{"compound": "amorphous In-Ga-Zn oxide (In:Ga:Zn = 3:2:1)", "system": "O atom (bonded to 2 In and 1 Ga; 2.73 Å from the defect) at an O vacancy (charge +2; the missing O was bonded to 4 In; nearest metals In at 2.3 Å, In at 2.4 Å, In at 2.6 Å, In at 2.7 Å and Ga at 3.3 Å)", "method": "r2SCAN meta-GGA", "remark": "such values missed their lab check; a learned potential made the glass; the structure isn't a minimum in HSE06", "¹⁷O QCC (C_Q) [MHz]": 5.07, "quadrupole asymmetry parameter η": 0.65}
{"compound": "amorphous indium gallium oxide with an atomic In:Ga ratio of 3:1", "system": "O atom (bonded to 4 In; to 3 In without the defect; 3.75 Å from the defect) at interstitial H (charge -1; as a hydroxyl; nearest metals Ga at 2.4 Å, In at 2.4 Å, In at 2.5 Å, In at 2.7 Å and In at 3.5 Å)", "method": "HSE06 on r²SCAN geometries", "remark": "such values missed their lab check; a learned potential made the glass; metals trap two of the electrons, and in HSE06 such forms are almost never as stable as charge +1; includes a lasting rearrangement of the glass", "¹⁷O QCC (C_Q) [MHz]": 4.27}
{"compound": "amorphous gallium zinc oxide with an atomic Ga:Zn ratio of 2:1", "system": "O atom (bonded to 3 Ga; 3.36 Å from the defect) at an O vacancy (charge +2; the missing O was bonded to 2 Ga and 1 Zn; nearest metals Ga at 1.8 Å, Zn at 2.3 Å, Ga at 2.4 Å, Ga at 3.1 Å and Ga at 3.1 Å)", "method": "HSE06 on r²SCAN geometries", "remark": "such values missed their lab check; a learned potential made the glass", "¹⁷O QCC (C_Q) [MHz]": 5.04}
{"compound": "amorphous indium zinc oxide with an atomic In:Zn ratio of 1:5", "system": "O atom (bonded to 1 In and 3 Zn; 3.96 Å from the defect) at an O vacancy holding one H (charge -1; as H on metal; the missing O was bonded to 1 In and 3 Zn; nearest metals Zn at 1.9 Å, Zn at 2.0 Å, Zn at 2.1 Å, In at 2.6 Å and Zn at 3.1 Å)", "method": "LAK on r²SCAN geometries", "remark": "such values missed their lab check; a learned potential made the glass; metals trap two of the electrons, and in HSE06 such forms are almost never as stable as charge +1", "¹⁷O QCC (C_Q) [MHz]": 1.63}